Simulation summary

At the LDA on rescaled PBEsol geometries level, the [1-10] step on the (110) surface of NiAl (space group Pm-3m) (non-reconstructed, one atomic layer in height) (remark: not checked against measurements; not resolved from the numerical error) shows a step-step interaction coefficient A (energy per unit length A/w², terrace width w) of 381 meV Å.
At the PBEsol level, the [1-11] step on the (110) surface of Mo (space group Im-3m) (non-reconstructed, one atomic layer in height) (remark: not checked against measurements; not resolved from the numerical error) shows a step-step interaction coefficient A (energy per unit length A/w², terrace width w) of -21 meV Å.